* SrMgHfTiO6 (Pmmm): GGA-PBEsol (remark: doubtful: it includes the strain energy of another functional's geometry) E_form -2.93 eV per atom
* monoclinic Tl₂PbSe₃ (C2/m, No. 12): LDA (remark: doubtful: it includes the strain energy of another functional's geometry) E_form -0.33 eV per atom
* rhombohedral InGaSbAs (R3m, No. 160): r²SCAN E_form -0.22 eV per atom
* tetragonal AlAsO₄ (I4̄, No. 82): PBE+D3 (remark: doubtful: it includes the strain energy of another functional's geometry) E_form -1.93 eV per atom; vs measured: AlAsO4 (P3121): formation enthalpy = -1431.1 kJ/mol (298.15 K)
* hexagonal Tm₂CoGa₃ (P6₃/mmc, No. 194): GGA-PBE E_form -0.53 eV per atom
* rhombohedral CaCo₂B₂O₇ (R3c, No. 161): PBE+U E_form -2.27 eV per atom
* rhombohedral InBSbAs (R3m, No. 160): GGA-PBE E_form 0.14 eV per atom
* rhombohedral SrPb₂Zr₂Nb₂O₁₂ (R3̄m, No. 166): LAK (remark: doubtful: it includes the strain energy of another functional's geometry) E_form -2.90 eV per atom
* tetragonal Fe₂PtNi (I4/mmm, No. 139): LAK (remark: doubtful: it includes the strain energy of another functional's geometry) E_form -0.22 eV per atom
* tetragonal Li₄Ti₂SiGeO₁₀ (P4̄m2, No. 115): SevenNet-l3i5 (machine-learned potential) E_form -2.52 eV per atom
* AuAgIn (P63/mmc): GGA-PBE (remark: doubtful: it includes the strain energy of another functional's geometry) E_form -0.01 eV per atom
* orthorhombic TiTaSi₂ (Pmm2, No. 25): GGA-PBEsol E_form -0.46 eV per atom
* half-Heusler MgAuSn (F-43m): GGA-PBE E_form -0.45 eV per atom
* vacancy-ordered double perovskite K₂SeBr₆: revPBE E_form -0.89 eV per atom
* HfO2 (P42/nmc): LDA (remark: doubtful: it includes the strain energy of another functional's geometry) E_form -3.94 eV per atom; vs measured: HfO2 (phase not stated): formation enthalpy = -271.5 kcal/mol (298 K)
* rhombohedral ZnGeN₂ (R3m, No. 160): SevenNet-l3i5 (machine-learned potential) E_form -0.06 eV per atom
* monoclinic MoReTe₄ (Cm, No. 8): r²SCAN (remark: doubtful: it includes the strain energy of another functional's geometry) E_form -0.08 eV per atom
* tetragonal Ga₂PSb (P4̄m2, No. 115), 50% unlike-species pairs, P4̄m2 ordering: WC (remark: doubtful: it includes the strain energy of another functional's geometry) E_form -0.20 eV per atom
* orthorhombic SnSi₃C₂Ge₂ (Amm2, No. 38): GGA-PBE (remark: doubtful: it includes the strain energy of another functional's geometry) E_form 0.40 eV per atom
* tetragonal BaPbHf₂O₆ (P4/mmm, No. 123): GGA-PBE (remark: doubtful) E_form -2.91 eV per atom
* monoclinic NbW₂TaSi₅ (Cm, No. 8): GGA-PBEsol E_form -0.35 eV per atom
* tetragonal LiScHfZrO₆ (I4̄, No. 82): GGA-PBE E_form -3.06 eV per atom
* GeSi5 (P-6m2): r²SCAN E_form 0.02 eV per atom
* monoclinic GeSn₂N₄ (Pm, No. 6): GGA-PBE (remark: doubtful: it includes the strain energy of another functional's geometry) E_form 0.26 eV per atom
* rhombohedral Ru₂NiAgAl₄ (R3̄m, No. 166): GGA-PBE E_form -0.48 eV per atom
* cubic BaSrTi₂O₆ (Fm3̄m, No. 225): WC (remark: doubtful: it includes the strain energy of another functional's geometry) E_form -3.35 eV per atom
* rhombohedral Sc₂InGaSe₆ (R3, No. 146): PW91 (remark: doubtful: it includes the strain energy of another functional's geometry) E_form -1.03 eV per atom
* tetragonal Ba₃HfTi₂O₉ (P4mm, No. 99): MACE-MPA-0 (machine-learned potential) E_form -3.31 eV per atom
* tetragonal Cd₂TeS (P4̄m2, No. 115): AM05 E_form -0.44 eV per atom
* CuIn3 (P63/mmc): r²SCAN (remark: doubtful: it includes the strain energy of another functional's geometry) E_form 0.16 eV per atom
* orthorhombic TiMoRuCo (Pmmm, No. 47): PET-OMat-S (machine-learned potential) E_form -0.12 eV per atom
* corundum-type Mn2O3 (R-3c): GGA-PBEsol (remark: not the ground state) E_form -1.66 eV per atom; vs measured: Mn2O3 (phase not stated): formation enthalpy = -971 kJ/mol (298 K)